We ran DFT-PBEsol on the (110) YScIn2N4 surface (P4mm, No. 99) (7.0 Å film) and found that its ionization energy is 3.9 eV.
When the (010) BaCF surface (C2/m, No. 12) (4.3 Å film) is calculated with DFT-HSE06, the ionization energy is 5.2 eV.